Calculated properties

Within r2SCAN, ZrTiCN (R3m, rhombohedral) is found to have a mean atomic volume of 11 A^3/atom.

Within r2SCAN, Ba2MgGa3Ge4 (P-4m2, tetragonal) is found to have a nearest-neighbour Ga–Ge distance of 2.58 angstrom, a nearest-neighbour Mg–Ge distance of 2.74 angstrom and a nearest-neighbour Ba–Ge distance of 3.44 angstrom.

BiGa2AlSe6 (C2/c, monoclinic) was studied in r²SCAN shifted to the HSE06 gap with spin–orbit coupling, where its refractive index at 589 nm nearly parallel to a* equals 2.91, its nb(589 nm) equals 3.10 and its n at 589 nm along the indicatrix axis 9° from the crystallographic c axis equals 3.76.

CaLaNi6Pd2B2 (P6/mmm, hexagonal) was studied in r2SCAN, where its nearest-neighbour Ni–B distance equals 2.00 angstrom, its nearest-neighbour Ni–Pd distance equals 2.65 angstrom, its nearest-neighbour Ca–Ni distance equals 2.89 angstrom and its nearest-neighbour La–Pd distance equals 2.96 angstrom.

Within HSE06, Sr2NiF8 (C2/m, monoclinic) is found to have a calculated Eg of 3.1 eV.

Within r2SCAN, TiNbC2 (P4/mmm, tetragonal) is found to have an elastic tensor component C11 of 568 GPa, an elastic tensor component C12 of 172 GPa, an elastic tensor component C13 of 127 GPa, an elastic tensor component C33 of 628 GPa, an elastic tensor component C44 of 196 GPa and an elastic tensor component C66 of 241 GPa.

Within r²SCAN+rVV10, MnScSn2Te5 (Cmc21, orthorhombic) is found to have an electric field gradient Vzz at Mn of -2.10 ×10²¹ V/m², an asymmetry parameter of the electric field gradient at Mn of 0.71, a magnitude of e²qQ/h at the Mn site of 16.7 MHz, a highest ν_NQR(Mn) of 4.64 MHz, an electric field gradient Vzz at Sc of 1.67 ×10²¹ V/m² and an asymmetry parameter of the electric field gradient at Sc of 0.26.

Within r2SCAN, TiV2Se4 (C2/m) is found to have a Weiss temperature of -418 K.